Calculated properties

crystal & space group & case & method & mean density of states in a window of roughly ±0.2 eV centred on E$_{F}$ [states/eV per atom] & E$_{strain}$ [meV per atom] & uniaxial stress σ (positive in tension) [GPa] \\
\hline
Pb$_{3}$C$_{2}$Ge & P3m1, no. 156 & +3% uniaxial strain along [0001] & GGA-PBEsol & 0.282 & 3.885 & 1.744 \\